With DFT (r2SCAN), we obtain for H at an interstitial site of the Σ5 (310)[001] symmetrical tilt boundary in CsCl-structured RhAl (lowest-energy site, one solute atom per 0.84 nm²) a nearest Rh neighbor distance of the H solute of 1.78 Å and a Voronoi volume of the H solute of 10.6 Å^3.